formula, system, method, remark, result
N atom in an interstitial site at the Σ9 (221) symmetric tilt grain boundary with tilt axis [1-10] in CsCl-type RuAl, Γ = 1/0.80 atoms/nm², r2SCAN, not checked against measurements, "solute-induced change in the work of separation per solute atom in the Rice-Wang model, lowest-energy site on either fracture surface (negative = embrittling) -0.55 eV; change in work of separation per unit area (solute at its most stable site on either fracture surface) -0.11 J m-2; ΔE_seg,surf vs interstitial site in bulk RuAl, most stable site on either fracture surface, negative if bound -1.20 eV"
copper at the Σ5 (001) twist grain boundary in body-centered cubic molybdenum, Γ = 1/0.99 atoms/nm², PBEsol, only its sign in r2SCAN was checked against measurements, "solute-induced change in the work of separation per solute atom in the Rice-Wang model, lowest-energy site on either fracture surface (negative = embrittling) -0.90 eV"
phosphorus on Ni sites in the NiAl(110) / Ta-terminated WC-type TaN(0001) coincidence interface, "one impurity atom per 1.51 nm², near-coincidence match of 13:20 surface cells, in-plane rotation 16.1°, misfit accommodated by straining TaN 1.5% and -0.6%", PBEsol, "the same calculation in r2SCAN missed its lab check; an idealized interface, with no sites tried inside the TaN; the conductor would break within itself first", "Rice-Wang embrittlement energy per solute atom, signed negative for embrittlers and positive for cohesion enhancers, solute ending up on the TaN fracture surface -1.43 eV"
Pd at the Σ11 (113)[1-10] symmetric tilt grain boundary in fcc Cu, one solute atom per 0.85 nm², PBEsol, only its sign in r2SCAN was checked against measurements, "ΔW_sep per solute atom (Rice-Wang), as-cleaved solute site, negative for embrittlement 0.13 eV"
"NiSi (MnP-type), (111) twin boundary, C on Si site", Γ = 1/1.14 atoms/nm², RPBE, not checked against measurements; the cut leaves faces that lie above the crystal's plain ones, "solute-induced change in the work of separation per solute atom in the Rice-Wang model, lowest-energy site on either fracture surface (negative = embrittling) -0.71 eV"
Cl solute atom at a CSL interface of Cu(111) and Ru(0001), "interfacial solute density of one atom per 0.72 nm², 13:12 surface cells in coincidence at 16.1°, ruthenium layer strained by -2.7% and -2.7%", RPBE, "the same calculation in r2SCAN missed its lab check; an idealized interface, with no sites tried inside the Ru; the conductor would break within itself first", "solute-induced change in the work of separation per solute atom in the Rice-Wang model, solute on the Cu side after fracture (negative = embrittling) -3.02 eV"
Al segregated at the Σ5 (310)[001] symmetric tilt grain boundary in fcc Rh, Γ = 1/0.91 atoms/nm², RPBE, only its sign in r2SCAN was checked against measurements, "ΔW_sep per solute atom (Rice-Wang), as-cleaved solute site, negative for embrittlement 0.14 eV"
S at the coincidence-site-lattice interface Cu(111)/bcc Ta(110), "interfacial solute density of one atom per 0.78 nm², 14:10 surface cells in coincidence at 10.2°, tantalum layer strained by 3.1% and -2.7%", PBEsol, "the same calculation in r2SCAN missed its lab check; an idealized interface, with no sites tried inside the Ta; the conductor would break within itself first", "solute-induced change in the work of separation per solute atom in the Rice-Wang model, solute on the Ta side after fracture (negative = embrittling) -2.59 eV"
As substituting for Si at the coincidence interface of Si-terminated CoSi2(111) with Si-terminated 3C-SiC(111), "one solute atom per 1.10 nm², matched at 9:13 surface cells, rotated by 13.9°, SiC strained by 1.5% and 1.5%", r2SCAN, "this method missed its lab check; an idealized interface, with no sites tried inside the SiC; includes a transfer of charge that parted faces wouldn't have", "Rice-Wang embrittlement energy per solute atom, signed negative for embrittlers and positive for cohesion enhancers, solute ending up on the SiC fracture surface -0.62 eV; change in interfacial work of separation ΔW_sep per area, solute on the SiC side after fracture -0.09 J m-2"
Cu substituting for Al at the Σ5 (210)[001] symmetric tilt grain boundary in L1_2-Al3Sc, Γ = 1/1.12 atoms/nm², PBEsol, not checked against measurements, "solute-induced change in the work of separation per solute atom in the Rice-Wang model, lowest-energy site on either fracture surface (negative = embrittling) 0.69 eV"
silver at the coherent interface between copper (111) and bilayer hexagonal BN, "one impurity atom per 0.66 nm², near-coincidence match of 1:1 surface cells, in-plane rotation 0°, misfit accommodated by straining BN 0.7% and 0.7%", rev-vdW-DF2, "the same calculation in r2SCAN missed its lab check; an idealized interface, with no sites tried inside the BN", "solute-induced change in the work of separation per solute atom in the Rice-Wang model, solute on the Cu side after fracture (negative = embrittling) -0.05 eV"
tungsten atom replacing iridium at the Σ3 [1-10](112) symmetric tilt grain boundary in IrAl of CsCl type, Γ = 1/0.88 atoms/nm², PBEsol, not checked against measurements, "solute-induced change in the work of separation per solute atom in the Rice-Wang model, lowest-energy site on either fracture surface (negative = embrittling) 0.40 eV"
magnesium at the (10-11)[1-210] symmetric tilt grain boundary in hcp ruthenium, Γ = 1/0.66 atoms/nm², PBEsol, only its sign in r2SCAN was checked against measurements, "solute-induced change in the work of separation per solute atom in the Rice-Wang model, lowest-energy site on either fracture surface (negative = embrittling) -1.78 eV"
S segregant at the O-terminated Cu(111)/SiO2(0001) coincidence interface (SiO2 as α-quartz), "one impurity atom per 0.66 nm², near-coincidence match of 4:1 surface cells, in-plane rotation 0°, misfit accommodated by straining SiO2 2.8% and 2.8%", PBEsol, "the same calculation in r2SCAN missed its lab check; an idealized interface, with no sites tried inside the SiO2; the conductor would break within itself first; the bare oxygen-rich face may have a lower form", "solute-induced change in the work of separation per solute atom in the Rice-Wang model, solute on the Cu side after fracture (negative = embrittling) -1.44 eV"
Ru at the coincidence interface of Cu(111) with Ta-terminated trigonal Ta2N(0001), "one solute atom per 0.72 nm², matched at 13:9 surface cells, rotated by 13.9°, Ta2N strained by -1.2% and -1.2%", RPBE, "the same calculation in r2SCAN missed its lab check; an idealized interface, with no sites tried inside the Ta2N; the conductor would break within itself first", "solute-induced change in the work of separation per solute atom in the Rice-Wang model, solute on the Cu side after fracture (negative = embrittling) 0.86 eV"
Cu-for-Ni substitution at the Σ5 (310)[001] symmetric tilt grain boundary in NiAl of CsCl type, Γ = 1/0.78 atoms/nm², RPBE, not checked against measurements, "ΔW_sep per solute atom (Rice-Wang), as-cleaved solute site, negative for embrittlement -0.47 eV"
Ti at the coincidence interface of Ru(0001) with Ti(0001), "interfacial solute density of one atom per 1.01 nm², 16:13 surface cells in coincidence at 13.9°, titanium layer strained by 2.2% and 2.2%", r2SCAN, "this method missed its lab check; an idealized interface, with no sites tried inside the Ti; the conductor would break within itself first", "solute-induced change in the work of separation per solute atom in the Rice-Wang model, solute on the Ru side after fracture (negative = embrittling) -0.38 eV; change in work of separation per area for cleavage that leaves the solute on ruthenium -0.06 J m-2"
"IrAl(110) / TaN(0001) (WC type, Ta-terminated) coincidence interface containing interstitial H", "one impurity atom per 1.14 nm², near-coincidence match of 9:16 surface cells, in-plane rotation 5.9°, misfit accommodated by straining TaN -0.4% and -4.2%", PBEsol, "the same calculation in r2SCAN missed its lab check; an idealized interface, with no sites tried inside the TaN; the conductor would break within itself first", "Rice-Wang embrittlement energy per solute atom, signed negative for embrittlers and positive for cohesion enhancers, solute ending up on the TaN fracture surface -1.38 eV"
Ge at the coincidence interface of Mo(001) with TiN(001), "one solute atom per 0.79 nm², matched at 8:9 surface cells, rotated by 45°, TiN strained by -0.7% and -0.7%", PBEsol, "the same calculation in r2SCAN missed its lab check; an idealized interface, with no sites tried inside the TiN", "solute-induced change in the work of separation per solute atom in the Rice-Wang model, solute on the Mo side after fracture (negative = embrittling) -0.64 eV"
Cl at the coincidence interface of Ru(0001) with Al-terminated α-Al2O3(0001), "one impurity atom per 0.76 nm², near-coincidence match of 3:1 surface cells, in-plane rotation 30°, misfit accommodated by straining Al2O3 -1.6% and -1.6%", PBEsol, "the same calculation in r2SCAN missed its lab check; an idealized interface, with no sites tried inside the Al2O3; the cell's two interfaces act on each other across the thin layer; a lower structure may exist", "Rice-Wang embrittlement energy per solute atom, signed negative for embrittlers and positive for cohesion enhancers, solute ending up on the Al2O3 fracture surface -2.33 eV"
Sb replacing Si at the (101) twin boundary in C54-phase TiSi2, "Γ = 1/0.80 atoms/nm², orthorhombic axes labelled so that a < b < c", r2SCAN, not checked against measurements; the host has moments that may be an artifact, "ΔW_sep per solute atom (Rice-Wang), as-cleaved solute site, negative for embrittlement -1.91 eV; change in work of separation per unit area (solute left in its as-cleaved position) -0.38 J m-2; free-surface segregation energy ΔE_seg^FS in TiSi2, relative to the solute on a substitutional bulk site, with the solute where cleavage leaves it (negative = segregation favored) -1.60 eV"
P substituting for Si at the coincidence interface of tetragonal MoSi2(110) with Si-terminated 3C-SiC(111), "one impurity atom per 0.71 nm², near-coincidence match of 4:9 surface cells, in-plane rotation 0.1°, misfit accommodated by straining SiC -2% and -2.3%", PBEsol, "the same calculation in r2SCAN missed its lab check; an idealized interface, with no sites tried inside the SiC; includes a transfer of charge that parted faces wouldn't have", "Rice-Wang embrittlement energy per solute atom, signed negative for embrittlers and positive for cohesion enhancers, solute ending up on the SiC fracture surface -0.61 eV"
Cl substituting for Ni at the metastable form of the coincidence interface of Si-terminated NiSi2(111) with O-terminated α-quartz SiO2(0001), "one impurity atom per 0.88 nm², near-coincidence match of 7:4 surface cells, in-plane rotation 19.1°, misfit accommodated by straining SiO2 2.4% and 2.4%", r2SCAN, "this method missed its lab check; an idealized interface, with no sites tried inside the SiO2; the partner has distorted; the clean interface may be only metastable; a lower, rearranged form isn't counted; the fracture surfaces are metastable; the conductor would break within itself first; the bare oxygen-rich face may have a lower form", "Rice-Wang embrittlement energy per solute atom, signed negative for embrittlers and positive for cohesion enhancers, solute ending up on the NiSi2 fracture surface -1.51 eV; change in interfacial work of separation ΔW_sep per area, solute on the NiSi2 side after fracture -0.28 J m-2"
P segregated at the Σ5 (310)[001] symmetric tilt grain boundary in fcc Ir, Γ = 1/0.94 atoms/nm², PBEsol, only its sign in r2SCAN was checked against measurements, "solute-induced change in the work of separation per solute atom in the Rice-Wang model, lowest-energy site on either fracture surface (negative = embrittling) -1.85 eV"